crystal  system  theory  remark  base-10 logarithm of the equilibrium constant at 25 °C
the aqueous equilibrium [WO2(C3H2O4)(OH)2]²⁻ + C3H4O4 ⇌ [WO2(C3H2O4)2]²⁻ + 2 H2O  ligand, in any protonation state: malonate  PBE0-D3(BJ)/SMD//B3LYP-D4 with no outer waters  not checked against measurements, and ωB97M-V/SMD's mean absolute error on binding constants is 9.3 log units  6.7